Simulation summary

We ran HISS on a Ni_i center in baddeleyite-type HfO2 (net magnetization 1 μB (q = +3), 0 μB (q = +2)) (remark: the host also self-traps holes; such barriers missed their lab check, and real ones can be far lower) and found that its ΔEb for hole capture, q = +2 (classical, from potential energy curves along the configuration coordinate) is 0.00 eV and its Marcus hole-capture barrier, q = +2 is 0.00 eV.
When Al_Si-Va_N in beta-Si3N4 (on N bonded to 3 Si at 1.74 Å on average, magnetization 1 μB per cell at charge -1 and 0 μB per cell at charge -2) is calculated with DD-r²SCAN (remark: the pair isn't bound at some charges; such barriers missed their lab check, and real ones can be far lower), the Eb,n (classical, CC diagram, q = -1 before capture) is 0.53 eV and the Marcus electron-capture barrier, q = -1 is 0.52 eV.
When Be_Ga-Zn_Ga in GaN (net magnetization 1 μB (q = -1), 0 μB (q = -2)) is calculated with DFT-HSE06 (remark: the pair isn't bound at some charges; such barriers missed their lab check, and real ones can be far lower), the Eb,n (classical, CC diagram, q = -1 before capture) is 0.49 eV, the Marcus electron-capture barrier, q = -1 is 0.99 eV and the Marcus hole-capture barrier, q = -2 is 0.08 eV.
We ran DD-r²SCAN on a Pt_Al center in AlN (net magnetization 1 μB (q = +2), 2 μB (q = +1)) (remark: from an extrapolated curve; such barriers missed their lab check, and real ones can be far lower) and found that its ΔEb for hole capture, q = +1 (classical, from potential energy curves along the configuration coordinate) is 0.07 eV.
When Co on Ti's site in anatase TiO2 in I41/amd (net spin 3 μB at charge 0 and 4 μB at charge -1, in a metastable form at charge 0) is calculated with DFT-HSE06 (remark: the same atoms are lower as another defect; a lower electronic state was found; the host also self-traps holes; such barriers missed their lab check, and real ones can be far lower), the ΔEb for hole capture, q = -1 (classical, from potential energy curves along the configuration coordinate) is 0.00 eV and the Marcus hole-capture barrier, q = -1 is 0.00 eV.
We ran DD-r²SCAN on Mg_Si-Si_C in 4H-SiC in P63mc (cubic-like C and Si lattice sites, q = +1: m_tot = 1 μ_B, q = 0: m_tot = 0 μ_B, metastable geometry used for q = +1) (remark: one charge is never the lowest (negative U); such barriers missed their lab check, and real ones can be far lower) and found that its ΔEb for hole capture, q = 0 (classical, from potential energy curves along the configuration coordinate) is 0.16 eV and its Marcus hole-capture barrier, q = 0 is 0.13 eV.
We ran HISS on Au_Si-C_i in Si (net magnetization 0 μB (q = -1), 1 μB (q = -2)) (remark: the same atoms are lower as another defect; the spin is unsure; may be a broken-symmetry spin state; such barriers missed their lab check, and real ones can be far lower) and found that its Eb,n (classical, CC diagram, q = -1 before capture) is 0.01 eV and its Marcus electron-capture barrier, q = -1 is 0.01 eV.
When Ge_Si-Va_O in alpha-quartz SiO2 in P3221 (net magnetization 1 μB (q = +1), 0 μB (q = 0), metastable geometry for q = 0) is calculated with DFT-r2SCAN (remark: one charge is never the lowest (negative U); such barriers missed their lab check, and real ones can be far lower), the Eb,n (classical, CC diagram, q = +1 before capture) is 1.13 eV, the Marcus electron-capture barrier, q = +1 is 1.21 eV, the ΔEb for hole capture, q = 0 (classical, from potential energy curves along the configuration coordinate) is 0.36 eV and the Marcus hole-capture barrier, q = 0 is 0.22 eV.
We ran DD-r²SCAN on a Sc_Si center in Si2N2O in Cmc21 (net magnetization 1 μB (q = 0), 0 μB (q = -1)) (remark: from an extrapolated curve; such barriers missed their lab check, and real ones can be far lower) and found that its ΔEb for hole capture, q = -1 (classical, from potential energy curves along the configuration coordinate) is 0.16 eV.
We ran HISS on a Se_O center in cubic In2O3 (net magnetization 1 μB (q = +3), 0 μB (q = +2), metastable geometry for q = +2) (remark: it has rearranged away from the named sites; one charge is never the lowest (negative U); the host also self-traps holes; such barriers missed their lab check, and real ones can be far lower) and found that its ΔEb for hole capture, q = +2 (classical, from potential energy curves along the configuration coordinate) is 0.03 eV and its Marcus hole-capture barrier, q = +2 is 0.00 eV.